Simulation summary

compound & space group & case & functional & result \\
\hline
Co3 Cr4 La1 O12 & Im$\bar{3}$, No. 204 & at T = 300 K & r2SCAN+U & third-order force as a percentage of the second-order force for classical thermal displacements 13; Γ$_{4ph}$ as a percentage of Γ$_{total}$ for heat-carrying phonons 4; Wigner coherence term as a percentage of total κ$_L$ 4 \\
half-Heusler ZrRuTe & - & at T = 300 K & r2SCAN meta-GGA & upper cut-off frequency enclosing 50% of the integrated spectral thermal conductivity κ(ω) for 100 nm grains 104 1/cm; upper cut-off frequency enclosing 90% of the integrated spectral thermal conductivity κ(ω) for 100 nm grains 170 1/cm \\